compound & space group & system & functional & remark & result \\
\hline
Ti6O & No. 65 & (100)-oriented surface, slab thickness = 8.8 Å & DFT (r2SCAN) & - & density of states within about 0.2 eV of the Fermi level 1.202 states/eV per atom \\
Fe3N2 & No. 62 & (100)-oriented surface, slab thickness = 11.4 Å & DFT (PBEsol) & doubtful & density of states within about 0.2 eV of the Fermi level 0.892 states/eV per atom; spin polarisation near the Fermi level -16.67 %; largest spin moment on one atom 1.843 μB \\
Ta2W4Mo & Cm & (010) surface, 6.7 Å film & DFT (PBEsol) & - & density of states within about 0.2 eV of the Fermi level 0.985 states/eV per atom \\
Mo4Ti & No. 166 & - & DFT (PBEsol) & - & density of states within about 0.2 eV of the Fermi level 0.544 states/eV per atom \\
Al2Fe3 & No. 43 & (100)-oriented surface, slab thickness = 4.3 Å & HISS & doubtful: the cell's symmetry or starting geometry may have kept it from a lower structure & density of states within about 0.2 eV of the Fermi level 0.228 states/eV per atom; spin polarisation near the Fermi level -4.38 %; largest spin moment on one atom 3.021 μB \\
SnIn2 & No. 12 & (001)-oriented surface, slab thickness = 6.5 Å & BEEF-vdW & - & density of states within about 0.2 eV of the Fermi level 0.385 states/eV per atom \\
Nb3Rh7 & C2/m & - & HSE12s & - & density of states within about 0.2 eV of the Fermi level 0.565 states/eV per atom \\
LaTa2Ru3 & P4/mmm & - & hybrid DFT (HSE06) & - & density of states within about 0.2 eV of the Fermi level 0.542 states/eV per atom \\
CuMoTi2 & No. 123 & - & vdW-DF2 & - & density of states within about 0.2 eV of the Fermi level 0.985 states/eV per atom; mean Fermi velocity 3.126 10⁵ m/s \\
Ag3Au2Y3 & No. 189 & (10-10)-oriented surface, slab thickness = 19.1 Å & WC & - & density of states within about 0.2 eV of the Fermi level 0.703 states/eV per atom \\
Al2MgB6 & - & film with its surfaces parallel to the (10-10) planes, approximately 14 Å in thickness, {11-20}-oriented in the parent hexagonal frame, indium in place of the outermost aluminum & SG4 & - & density of states within about 0.2 eV of the Fermi level 0.169 states/eV per atom \\
Al2PtSr & No. 166 & (10-10)-oriented surface, slab thickness = 9.9 Å & DFT (LDA) & - & density of states within about 0.2 eV of the Fermi level 0.577 states/eV per atom \\
CuTiGeSi & No. 129 & (101)-oriented surface, slab thickness = 10.0 Å & DFT (r2SCAN) & - & density of states within about 0.2 eV of the Fermi level 0.582 states/eV per atom \\
NbFeGe2 & No. 129 & - & hybrid DFT (HSE06) & - & density of states within about 0.2 eV of the Fermi level 0.185 states/eV per atom; spin polarisation near the Fermi level -8.62 %; largest spin moment on one atom 3.075 μB \\
SnAu3Pd4 & No. 139 & - & DFT (r2SCAN) & - & density of states within about 0.2 eV of the Fermi level 0.355 states/eV per atom \\
Au2NiMg4 & No. 166 & - & vdW-DF-cx & - & density of states within about 0.2 eV of the Fermi level 0.366 states/eV per atom \\
FeCoNi3 & I4mm & (100) surface, 7.4 Å film & DFT (PBEsol) & - & density of states within about 0.2 eV of the Fermi level 1.331 states/eV per atom; spin polarisation near the Fermi level -73.10 %; largest spin moment on one atom 2.844 μB \\
GdRu2B2 & Fddd & - & hybrid DFT (HSE06) & - & density of states within about 0.2 eV of the Fermi level 0.249 states/eV per atom; spin polarisation near the Fermi level 12.40 %; largest spin moment on one atom 7.067 μB \\
AuYSi & No. 186 & (11-20)-oriented surface, slab thickness = 10.6 Å & MVS & - & density of states within about 0.2 eV of the Fermi level 0.290 states/eV per atom \\
CuLa2Si & No. 160 & - & HISS & - & density of states within about 0.2 eV of the Fermi level 0.581 states/eV per atom; mean Fermi velocity 4.227 10⁵ m/s \\
MoV2O6 & No. 136 & (001)-oriented surface, slab thickness = 8.2 Å & DFT (PBEsol) & - & density of states within about 0.2 eV of the Fermi level 0.549 states/eV per atom \\
PdNbSi & No. 62 & (110)-oriented surface, slab thickness = 9.7 Å & DFT (r2SCAN) & - & density of states within about 0.2 eV of the Fermi level 0.610 states/eV per atom \\
NiMg5 & No. 123 & - & DFT (PBEsol) & - & density of states within about 0.2 eV of the Fermi level 0.439 states/eV per atom \\
RhIr4 & No. 87 & - & DFT (PBEsol) & - & density of states within about 0.2 eV of the Fermi level 0.980 states/eV per atom \\